Calculated properties

neutral N atom interacting with a neutral Lu atom in vacuum, energies in the center-of-mass system, collision at zero impact parameter, lowest state found by scalar-relativistic Hartree-Fock (remark: not checked against measurements) -> closest-approach distance at 1 eV 1.561 Å, closest-approach distance at 3 eV 1.468 Å, closest-approach distance at 10 eV 1.279 Å, closest-approach distance at 30 eV 1.071 Å, closest-approach distance at 100 eV 0.850 Å, closest-approach distance at 300 eV 0.655 Å
an isolated pair of neutral H and Ta atoms, lowest electronic state found, head-on collision, by centre-of-mass energy by scalar-relativistic MP2 (remark: not checked against measurements; lacks spin-orbit coupling, which matters here) -> closest-approach distance at 1 eV 1.220 Å, closest-approach distance at 3 eV 1.132 Å, closest-approach distance at 10 eV 0.962 Å, closest-approach distance at 30 eV 0.760 Å, closest-approach distance at 100 eV 0.541 Å
neutral Be atom interacting with a neutral O atom in vacuum, energies in the center-of-mass system, collision at zero impact parameter, lowest state found by scalar-relativistic CCSD(T) (remark: not checked against measurements) -> closest-approach distance at 1000 eV 0.1801 Å
an isolated pair of neutral Li and Pb atoms, lowest electronic state found, head-on collision, by centre-of-mass energy by scalar-relativistic r2SCAN (remark: not checked against measurements; lacks spin-orbit coupling, which matters here) -> closest-approach distance at 1 eV 1.808 Å, closest-approach distance at 3 eV 1.650 Å, closest-approach distance at 10 eV 1.374 Å, closest-approach distance at 30 eV 1.083 Å, closest-approach distance at 100 eV 0.800 Å
neutral Ar atom interacting with a neutral Re atom in vacuum, energies in the center-of-mass system, collision at zero impact parameter, lowest state found by scalar-relativistic ωB97M-V (remark: not checked against measurements; lacks spin-orbit coupling, which matters here) -> closest-approach distance at 1 eV 2.457 Å, closest-approach distance at 3 eV 2.052 Å, closest-approach distance at 10 eV 1.681 Å, closest-approach distance at 30 eV 1.383 Å, closest-approach distance at 100 eV 1.083 Å
neutral Zr atom interacting with a neutral Te atom in vacuum, energies in the center-of-mass system, collision at zero impact parameter, lowest state found by scalar-relativistic LDA (remark: not checked against measurements) -> closest-approach distance at 1000 eV 0.702 Å, closest-approach distance at 3000 eV 0.4987 Å
neutral Na atom interacting with a neutral Ti atom in vacuum, energies in the center-of-mass system, collision at zero impact parameter, lowest state found by scalar-relativistic Hartree-Fock (remark: not checked against measurements) -> closest-approach distance at 1000 eV 0.4112 Å, closest-approach distance at 3000 eV 0.2542 Å
neutral H atom interacting with a neutral Ga atom in vacuum, energies in the center-of-mass system, collision at zero impact parameter, lowest state found by scalar-relativistic ωB97M-V (remark: not checked against measurements) -> closest-approach distance at 1000 eV 0.1628 Å, closest-approach distance at 3000 eV 0.0828 Å